First-principles data

face-centered cubic Rh by GGA-PBE → bulk modulus 258 GPa [experimental value: bulk modulus = 269 GPa]
B1 Ga1 N1 P1 (space group P3m1) by PET-OMat-S (machine-learned potential) → bulk modulus 148 GPa